Calculated properties

At the HSE06 ΔSCF on r2SCAN+rVV10 geometries level, a surface Si atom (bonded to F and Si, and to F and Cl of the adsorbate; 0.7 Å below the adsorbate-free surface's top heavy atom) beside reacted ClF3 (split into Cl (on Si) and 3 × F (on Si)) on Si(100)-(2×1), with one F on each dimer atom (coverage 0.85 per nm²) (remark: other products may be lower) shows a Si 2p3/2 core-level binding energy (CLBE, from the surface's pre-adsorption vacuum level, aligned to one measured peak) of 108.72 eV and a XPS chemical shift of Si 2p3/2 from the substrate component of 3.00 eV.
According to r2SCAN+rVV10, an isolated ZnO(0001) slab of 6 cation planes built from the P6_3mc wurtzite phase (4 H⁺ on the negative surface balanced by as many NH2⁻ on the positive surface, adsorbed in a 36 Å² (2×2) cell) (remark: not checked against measurements) has a mean Bader charge of peroxide O bound to no cations (at the polarization's positive face) of 0.01 e, a mean bond length of peroxide O bound to 1 cation (at the polarization's positive face) of 2.17 Å, a mean Bader charge of peroxide O bound to 1 cation (at the polarization's positive face) of 0.04 e, a mean bond distance to the cation for 1-coordinate OH on the positively polarised face of 1.99 Å and a mean atoms-in-molecules (AIM) charge of OH linked to 1 cation on the positively poled face of -0.72 e.
At the DFT (PBEsol) level, RuSi (Pm-3m) (in uniaxial strain normal to (111), lateral lattice held) (remark: past the first instability in r2SCAN) shows a true tensile stress σ at ε = 9% of 23.5 GPa, a true tensile stress σ at ε = 12% of 27.6 GPa, a true tensile stress σ at ε = 15% of 30.5 GPa, a true tensile stress σ at ε = 18% of 32.4 GPa, a true tensile stress σ at ε = 21% of 33.6 GPa and a true tensile stress σ at ε = 24% of 34.4 GPa.
At the LAK on r2SCAN geometries level, an O atom (bonded to 3 Ga; 1.86 Å from the defect) at interstitial H (charge +1; as a hydroxyl; nearest metals Ga at 2.5 Å, Ga at 2.5 Å, Ga at 2.7 Å, Ga at 2.9 Å and Ga at 3.1 Å) in non-crystalline Ga2O3 (remark: such values missed their lab check; a learned potential made the glass; the sign means little, as η is near 1) shows a ¹⁷O C_Q of -2.44 MHz.